Computed values

The recoil ejection of AlH from the surface of pristine Al(111) after an uptake of 7.3 H atoms nm⁻² (Al at z_top − 1.58 Å (z_top = highest atom), AlH kicked as one unit along the outward normal, bonded to the surface via 2 Al-Al and 3 Al-H, A = 0.83 nm², T = 0 K, 3.967 eV recoil, single trajectory) was studied in r²SCAN molecular dynamics (remark: the fragment may still share charge with the slab where its flight was stopped), where its angle of its flight from the normal (as the AlH4 comes clear) equals 1 degrees, its kinetic energy of its lateral motion (as the AlH4 comes clear) equals 0.00 eV, its kinetic energy of its rotation and vibration (as the AlH4 comes clear) equals 0.17 eV, its kinetic energy of the slab (as the AlH4 comes clear) equals 0.10 eV and its largest displacement in the slab (as the AlH4 comes clear) equals 0.22 Å.
the product complex (PC) for the ligand exchange SnCl2(g) + AlI3(g) → SnClI(g) + AlClI2(g) (multiplicity = 1) was studied in r²SCAN-D4//ωB97X-D3(BJ) (remark: not checked against measurements), where its enthalpy at 298 K relative to the separated reactants equals -148.1 kJ/mol.
Os on Si's site in β-Si3N4 in P63/m (charge +1, spin 1/2, about Cs symmetry, nucleus: Os with 4 N at 1.84 to 1.96 Å, part of the defect and with the most spin) was studied in DD-PBE0 on HSE06 geometries (remark: transition-metal guests' couplings missed their lab check; much of the isotropic part may be the PAW potential's error; the PAW potential made test molecules' isotropic parts too large; the orbital term is left out, and may be large; the isotropic part lacks core polarization), where its isotropic ¹⁸⁹Os hyperfine coupling a equals -295 MHz.
Within HSE06 ΔSCF, an O atom (bonded to 2 Hf at 2.08 to 2.10 Å and 1 In at 2.13 Å; 1.9 Å from the defect's centre; 0.9 Å into the amorphous HfO2 from the interface) at an O vacancy (charge +2; 0.7 Å into the amorphous In3GaZn2O8 from the interface) in a stack of a-HfO2/a-In3GaZn2O8 stack (remark: atoms' shifts narrowly missed their lab check; one small model of the interface) is found to have a core-level O 1s binding-energy shift (relative to the same atom without the defect) of 0.76 eV.
A Ga atom (neighbours O at 1.88, 1.93, 1.95, 1.95 and 1.98 Å; nearest metal Zn at 2.90 Å; 2.38 Å from the defect) at interstitial H (charge +1; as a hydroxyl; nearest metals Ga at 2.4 Å, In at 2.6 Å, Ga at 2.6 Å, In at 2.9 Å and In at 2.9 Å) in amorphous In-Ga-Zn oxide (In:Ga:Zn = 3:1:1) was studied in r²SCAN ΔSCF (remark: not checked against measurements; a learned potential made the glass; without the cell's charged background, about 0.2 eV higher per unit of positive charge), where its core-level Ga 2p binding-energy shift (relative to its element's mean in the defect-free film) equals 0.05 eV.
The reaction Si-CH3 + HBr → Si-Br + CH4 of one molecule with one Si-CH3 bond in porous OSG (SiCOH) with CH3/Si = 2/3 (Si27C18O45H54 cell) (one bond selected for low ETS, r = 1.84 Å, θ(Si–C–X) = 111°/111°/111°, nearest neighbors of attacked Si: 3 O and 1 C, of leaving C: 3 H and 1 Si) was studied in r²SCAN+rVV10 (remark: this method missed its lab check on reaction energies; the glass is a bond-switching model), where its free energy of reaction (each gas at 1 bar, with the by-product removed to the gas, 25 °C) equals -0.92 eV, its free energy of reaction (each gas at 1 bar, with the by-product removed to the gas, 400 °C) equals -0.88 eV and its free energy of reaction (each gas at 1 bar, with the by-product removed to the gas, 900 °C) equals -0.79 eV.
the aqueous cleavage of the Sc-O bond of Sc(OH)2(H2O)-OSc(OH)2(H2O) (a cluster model of Sc2O3) by acid hydrolysis with H3O⁺ (3 further explicit waters, etchant at 1 mol/L, hydrolysis) was studied in PBE0-D3(BJ)/SMD//B3LYP-D4 (remark: this method missed its lab check; the metal has fewer neighbors than in many solids, so may react far more easily than its film; the metal may hold too few waters; ωB97M-V's barriers on metals are below measured ones; forms with a further bridge, which can be much lower, were left out), where its Gibbs energy barrier at 25 °C (largest rise from the reactants or any minimum reached first) equals 40.9 kJ/mol and its log10 of the Eyring rate per bond in s⁻¹ (25 °C, 1 mol/L of etchant) equals 5.6.
Within r²SCAN+rVV10, a short-circuited W(110)/HfO2(001)/W(110) capacitor with a polar Pca2_1 film (8 cation planes (abrupt, single domain), bcc tungsten strained to the film, P with respect to cubic fluorite, 1/2 O vacancy and 1/2 N addition per outermost cation at the top interface, P pointing toward the top interface) (remark: not checked against measurements) is found to have an out-of-plane zero-field polarization of the structure in the film's middle (counted from cubic fluorite) of 51.4 μC/cm², an electric displacement field in the film's middle of 50.5 μC/cm², an out-of-plane strain in the film's middle (relative to the bulk at the same in-plane lattice) of 0.0 % and a mean out-of-plane polar cation-anion offset in the bulk of 0.29 Å.
Within HSE06 on r²SCAN geometries, an H atom (of a hydroxyl; nearest O at 0.980 and 2.12 Å; its O has Ga at 1.89 Å (which has 4 O), Ga at 1.99 Å (5 O)) at interstitial H (charge -1; as a hydroxyl; nearest metals Ga at 2.4 Å, Ga at 2.4 Å, In at 2.8 Å, Ga at 2.9 Å and Ga at 3.0 Å) in non-crystalline In–Ga–Zn oxide with [In]:[Ga]:[Zn] = 1:2:1 (remark: such values missed their lab check, which had only other elements; a learned potential made the glass; it may ionize in a larger cell; metals trap two of the electrons, and in HSE06 such forms are almost never as stable as charge +1; includes a lasting rearrangement of the glass) is found to have a quadrupole coupling C_Q of ²H of 0.251 MHz and a field-gradient asymmetry η of 0.14.
Er on Ga's site in Ga7AlAs8 in F-43m (an ordered alloy, on the 24g site with 4 As neighbours at a mean 2.46 Å) was studied in HSE06, where its only stable charge equals 0.00 e.
Within RPBE ΔSCF on r²SCAN+rVV10 geometries, a Cl atom (in AlCl2; bonded to Al, and to 3 Co of the surface) of the adsorbed product of the step AlCl3 → AlCl2* + Cl* on bare Co(0001) (coverage 1.19 per nm²) (remark: its lab check passed, but had no case like this; the product may have lower forms) is found to have a core-level Cl 2p3/2 binding energy (from the Fermi level, calibrated to one measured line) of 199.01 eV.
The reaction In (second layer) + Ge (top layer) → In (top layer) + Ge (second layer) (direct exchange between the top two layers; the two bonded atoms swap places directly, with no adatom or vacancy to help) on clean Ge(001)-(2×1) surface (surface cell area 2.56 nm²) was studied in rev-vdW-DF2//r²SCAN+rVV10 (remark: not checked against measurements; the reference surface relaxed to a lower form), where its reaction energy equals -0.43 eV and its reaction energy (to the product, at the best site found) equals -0.51 eV.